Calculated properties

YAlIn2F8 [P-1] | PET-MAD-S 1.6 (machine-learned potential) | E_f -3.37 eV/atom